Computed values

phonons alone in r2SCAN, at 300 K gives ScPdZn [Cmcm] an electron mean free path λ at 300 K (r2SCAN) of 8.0 nm.
phonons alone in r2SCAN, at 300 K predicts that Mg₆RhGe₂H₆ [P3̄m1, no. 164] has an electron mean free path λ at 300 K (r2SCAN) of 7.6 nm.
phonons alone in r2SCAN, at 300 K predicts that LiPd₂Cu [R3̄m, no. 166] has an electron mean free path λ at 300 K (r2SCAN) of 25.9 nm.
phonons alone in r2SCAN, at 300 K gives NbBeH [Cmcm, no. 63] an electron mean free path λ at 300 K (r2SCAN) of 19.8 nm.
phonons alone in r2SCAN, at 300 K predicts that BaAl₂ [P6/mmm, no. 191] has an electron mean free path λ at 300 K (r2SCAN) of 5.2 nm.
phonons alone in r2SCAN, at 300 K predicts that YAl₂Ge₂ [P3̄m1, no. 164] has an electron mean free path λ at 300 K (r2SCAN) of 9.8 nm.
phonons alone in r2SCAN, at 300 K predicts that HfTiC2 [R-3m] has an electron mean free path λ at 300 K (r2SCAN) of 20.9 nm.
phonons alone in r2SCAN, at 300 K gives YCu₂In [P6₃/mmc, no. 194] an electron mean free path λ at 300 K (r2SCAN) of 5.5 nm.